DFT results

## GaTi₄N₃ in P6₃/mmc
r2SCAN results
field gradient Vzz (Ga): -14.6 ×10²¹ V/m²
field gradient's asymmetry (Ga): 0.00
quadrupole coupling size (Ga): 60.3 MHz
highest NQR line (Ga): 30.1 MHz